{"formula": "N_O in amorphous In-Ga-Zn-O (In:Ga:Zn = 2:1:1)", "case": "for EF at the conduction band minimum and ½N2 and ½O2 reservoirs, at the oxygen site formerly bound to gallium at 1.86 and 1.90 Å and indium at 2.05 Å", "xc": "HISS", "remark": "a learned potential made the glass; not checked against measurements, and a related check on crystals missed; one site in one model", "formation energy at charge +1 [eV]": 6.18, "formation energy at charge -1 [eV]": 3.95}
{"formula": "TaH3* on the N-terminated ε-TaN(10-11) surface", "xc": "r2SCAN+rVV10//rev-vdW-DF2", "remark": "the same calculation in rev-vdW-DF2 missed its lab check", "formation energy relative to Ta(s) and H2(g) [eV]": -1.41}
{"formula": "Mo(c-CCHCHCHCHCH)(C6H6) adsorbate on the (110) facet of Mo", "xc": "RPBE//rev-vdW-DF2", "remark": "the same calculation in rev-vdW-DF2 missed its lab check", "E_f [reference phases: Mo(s), CH4(g), H2(g)] [eV]": 13.77}
{"formula": "SiF2CH3 on Ni/Si-terminated NiSi(111)", "xc": "r2SCAN+rVV10//rev-vdW-DF2", "remark": "the same calculation in rev-vdW-DF2 missed its lab check", "formation energy relative to CH4(g), SiH4(g), HF(g) and H2(g) [eV]": -3.51}
{"formula": "F_O in amorphous In-Ga-Zn-O (In:Ga:Zn = 2:3:1)", "case": "site-averaged (n = 6), defect anion environment 1 In + 1 Ga, EF at the conduction band minimum, reference states ½F2 and ½O2", "xc": "HSE", "remark": "a learned potential made the glass; not checked against measurements", "formation energy at charge +1 [eV]": -0.77}
{"formula": "interstitial-type H defect near the boundary of non-crystalline Hf0.5Zr0.5O2 on non-crystalline SiO2", "case": "z = 4.5 Å into a-Hf0.5Zr0.5O2 (z = 0 at interface 1), nearest bonded atoms 1 O at q = +2, 1 Hf and 1 Zr at q = -2, εF = ε_VBM of a-Hf0.5Zr0.5O2, μ set by molecular H2", "xc": "HISS", "remark": "one site in one model; not checked against measurements", "formation energy of the defect with charge q = +2 [eV]": -4.87, "formation energy of the defect with charge q = +1 [eV]": -4.25, "formation energy of the defect with charge q = -2 [eV]": 10.67}
{"formula": "water molecule taken up intact or as two OH groups by an amorphous oxide of indium, gallium and zinc in the atomic ratio 4:1:1", "case": "at a site beside a void where it rests at charge 0 as two hydroxyls, with O bonded to In at 2.06 Å, In at 2.18 Å, and O bonded to Zn at 1.98 Å, In at 2.10 Å, Fermi level at the conduction band minimum, against water vapour", "xc": "HISS", "remark": "a learned potential made the glass; not checked against measurements, and a related check on crystals missed; without dispersion; one site in one model; includes a lasting rearrangement of the glass", "formation energy at charge 0 [eV]": -2.32}
{"formula": "CH2CHCHCH2O/Ru(0001)", "xc": "r2SCAN+rVV10//rev-vdW-DF2", "remark": "the same calculation in rev-vdW-DF2 missed its lab check", "E_form (ref. CH4(g), H2O(g), H2(g)) [eV]": 2.88}
{"formula": "O2 interstitial in amorphous In-Zn oxide with a cation ratio of In:Zn = 2:1", "case": "adjacent to a void, where the charge 0 state is a triplet O2 molecule with no metal bound to either O, Fermi energy at the conduction band edge, relative to gaseous O2", "xc": "HISS", "remark": "a learned potential made the glass; not checked against measurements, and a related check on crystals missed; without dispersion; one site in one model", "formation energy at charge 0 [eV]": 0.97, "formation energy at charge -1 [eV]": -0.16, "formation energy at charge -2 [eV]": -1.09}
{"formula": "atomic H adsorbed on Rh(111) precovered with 6.0 I per nm²", "case": "1.01 nm² cell", "xc": "r2SCAN+rVV10//rev-vdW-DF2", "remark": "the same calculation in rev-vdW-DF2 missed its lab check on clean surfaces; the slab's lower magnetic state isn't used", "ΔEf (vs. H2(g)) [eV]": -0.41, "E_ads − E_ads(clean surface), positive if weaker [eV]": 0.22}
{"formula": "interstitial H near the interfaces of HfO2 on an interfacial SiO2 layer on Si(110)", "case": "5.2 Å into the amorphous HfO2 from interface 3, the second interface of SiO2 with HfO2, bonded to 1 O at charge +1, bonded to 2 Hf at charge -1, Fermi level at the VBM of Si, against H2 molecules", "xc": "HISS", "remark": "one site in one model; not checked against measurements", "formation energy of the defect with charge q = +1 [eV]": -0.64}
{"formula": "self-trapped holes (a peroxide at charge +2) in amorphous In-Zn oxide (In:Zn = 1:1)", "case": "on atoms within a few Å of an O site at the top of the valence band, originally bonded to Zn at 1.95 Å, Zn at 1.97 Å, Zn at 2.16 Å, In at 2.17 Å, Fermi level at the conduction band minimum, against the perfect film", "xc": "HISS", "remark": "a learned potential made the glass; not checked against measurements, and a related check on crystals missed; one site in one model", "formation energy at charge +2 [eV]": 2.56}